Calculated properties

Formula	Symmetry	Case	Theory	Specific surface energy [J/m^2]
Ga1 Ge1 Sr1	P6₃/mmc, #194	(112̄8) slab	r2SCAN	0.7
HfZrN2	P4/mmm	(210) surface	r2SCAN	2.1
Ni2GaO2(BO3)	Pbam	(101) surface	r2SCAN+U	1.4
Hf6 N1 Zn6	Fd3̄m, #227	(311) slab	r2SCAN	2.0
Bi2 Ga1 La1	P6/mmm, #191	(0001) slab	r2SCAN+rVV10	0.8
Zn2GaO2N	P63mc	(10-10) surface	r2SCAN+rVV10	1.6
Ge1 N3 Ti4	P6₃/mmc, #194	(101̄0) slab	r2SCAN	1.8
spinel ZnGa2O4	Fd-3m	(100) surface	r2SCAN	1.4
YNiSi	Pnma	(101) surface, no spin	r2SCAN	1.1
Lu4 O9 Ra3	R3̄m, #166	(011̄2) slab	r2SCAN	0.9
Cu5 Ge1 Pt6	Cmmm, #65	(132) slab	r2SCAN	1.6
Ni3FeS4	P-43m	(221) surface	r2SCAN	0.7
Ga8 La3	Immm, #71	(110) slab	r2SCAN	1.0
Ge1 Hf3 O8	I4̄2m, #121	(001) slab	r2SCAN	1.4
N2 Ti5	C2/c, #15	(100) slab	r2SCAN	2.4
Ga1 Ge3 Ti2	Amm2, #38	(102) slab	r2SCAN	1.4
NaPd4Cd8	I4/mmm	(310) surface	r2SCAN	0.9
Cd1 S5 Zn4	I4̄, #82	(132) slab	r2SCAN	0.5
Co2 Fe8 Ga1	C2/m, #12	(102) slab	r2SCAN	2.4
zircon-type ZrSiO₄	-	(100) slab	r2SCAN	1.1
Cu3 Li1	I4/mmm, #139	(112) slab	r2SCAN	1.2
As2 Ni1 Th1	P4/nmm, #129	(112) slab	r2SCAN	1.1
Ta3Al2C	P4132	(211) surface	r2SCAN	2.7